Computed values

Calculations on the Y<sub>Al</sub>–V<sub>N</sub> pair in w-aluminum nitride (charge +1, atom: Y with 4 N at 2.15 to 2.85 Å, part of the defect) with PBEsol ΔSCF on r2SCAN geometries (remark: such values missed their lab check, which had only other elements) yield an Y 3d core-level binding energy shift relative to substitutional Y on the Al site in charge state 0 of 0.86 eV.
With r2SCAN ΔSCF, we obtain for the La<sub>Al</sub>–Y<sub>Al</sub> pair in corundum (aluminum oxide) (charge 0, atom: Y with 10 O at 2.04 to 3.06 Å, part of the defect) (remark: such values missed their lab check, which had only other elements) an Y 3d core-level binding energy shift relative to substitutional Y on the Al site in charge state 0 of 0.09 eV, an initial-state component of the Y 3d XPS chemical shift, referenced to yttrium substituting for aluminum in the 0 charge state of 0.15 eV and a final-state contribution to the Y 3d core-level shift relative to Y on the Al site in charge state 0 of -0.06 eV.